First-principles data

ωB97X-D3(BJ) predicts that gaseous Mo(NtBu)2Br⁺ (singlet, cation of: bromobis(tert-butylimido)molybdenum) has a ZPVE of 6.985 eV.
r²SCAN predicts that fcc Cu symmetric tilt Σ5 (310)/[001] GB with Cl solute (one solute atom per 0.81 nm²) (remark: not checked against measurements) has a surface binding energy of the solute relative to a substitutional site in bulk Cu, negative for binding, at the most stable site on either fracture surface of -4.24 eV.
HSE06 predicts that Mg on Si's site next to Sn on Si's site in alpha-quartz SiO2 (P3221) (net spin 1 μB at charge +1 and 0 μB at charge 0) (remark: it has rearranged away from the named sites; the same atoms are lower as another defect; the carrier changes its orbital on the way; from an extrapolated curve; such barriers missed their lab check, and real ones can be far lower) has an E<sub>b</sub>,p (classical, CC diagram, q = 0 before capture) of 0.00 eV.
optB88-vdW//r²SCAN+rVV10 gives the reaction BuSH → SBu* + H* (by S-H scission; BuSH = butanethiol) on a-InGaZnO<sub>4</sub> with an OH site density of 6.9 sites/nm² (1.16 nm² cell) (remark: not checked against measurements; one patch of a glass that a learned potential made; the slab has a lower form) a ΔE<sub>r</sub> for forming the adsorbed products from the non-interacting reactants of -1.87 eV.
r²SCAN-D4//ωB97X-D3(BJ) gives the gas-phase ion-pair formation e⁻ + Nb(OMe) → Nb⁺ + OCH3⁻ + e⁻ (remark: not checked against measurements; an atom's spin-orbit lowering may be too small) a reaction threshold energy from thermochemistry at 0 K of 9.76 eV.
r²SCAN on r²SCAN+rVV10 geometries gives an In atom (bonded to 3 N) of gaseous tris(dimethylamido)indium (In(NMe2)3) (isolated molecule) a Bader charge on In in the ground state of 1.51 e and a Bader atomic charge q(In) in the core-hole final state, hole charge counted of 1.83 e.
PBEsol gives the jump of one host Si atom into a neighboring Si vacancy in NiSi (Pnma) (2.64 Å jump with fractional vector -0.36, -0.5, -0.17) (remark: not checked against measurements) a migration barrier of 0.98 eV.
harmonic transition-state theory on RPBE//rev-vdW-DF2 gives the reaction Rh(CH3CH(CH2)CH3)(PF3)2* → Rh(CH3C(CH2)CH3)(PF3)2* + H* on Al/Rh-terminated RhAl(110) (remark: a bond is so stretched that an adsorbate may be little more than its pieces; further bonds break past the saddle) a base-10 logarithm of the per-site reverse rate constant in s⁻¹ at 300 °C and unit coverages of 4.3.